First-principles data

* FePtNi in Imm2, (1 0 0) facet, film 5.4 angstroms in thickness: PBE net magnetic moment 1.41 μB/atom
* CoCuTe4 in P21/c, (001) surface, 12.7 Å film: PBEsol surface energy 0.53 J/m2
* beta-Cu2HgI4 in I-42m, (1 0 1) facet, film 11.1 angstroms in thickness: PBE surface energy 0.06 J/m2
* HfZrNbN3 in P21/m, (1 0 0) facet, film 16.7 angstroms in thickness: PBE work function 4.23 eV
* Be3La2AsP3 in P-6m2: PBE density 3.838 g/cm³, mean distance to the nearest neighbour 2.340 Å, lattice constant a 7.500 Å, lattice constant c 4.199 Å, mean distance from P to its 2 nearest neighbours 2.170 Å, mean distance from As to its 2 nearest neighbours 2.129 Å
* ordered In0.125Ga0.5Al0.375Sb0.75As0.25 in Pm: PBEsol mean distance from As to its 4 nearest neighbours 2.521 Å, mean distance from Sb to its 4 nearest neighbours 2.664 Å
* LaSbO4 in Pbcn: PBE (remark: doubtful: it includes the strain energy of another functional's geometry) formation energy -2.39 eV/atom
* Hf2Se3S in Cm: LDA (remark: doubtful: it includes the strain energy of another functional's geometry) energy of mixing from HfS2 and HfSe2 in the P-3m1 structure 1.056 meV/atom
* ordered Cs0.5K1.5TaCl6 in P-4m2: PET-OMat-S (machine-learned potential) formation energy -1.81 eV/atom
* orthorhombic FeSe2, (1 0 0) facet, film 4.7 angstroms in thickness: PBE (remark: doubtful) calculated band gap 0.00 eV; vs observed: bulk FeSe2 (Pnnm): band gap 0.9 eV
* ordered Ge0.625Si0.375 in P3m1: HSE06@PBE calculated widest gap near the Fermi level 0.998 eV, calculated gap between filled and empty levels 0.998 eV
* InGaSeTe in P1, Sb substituting for Te (site 1 of 2), 1 in 8: MACE-MPA-0+D3(BJ) (machine-learned potential) substitution energy 0.88 eV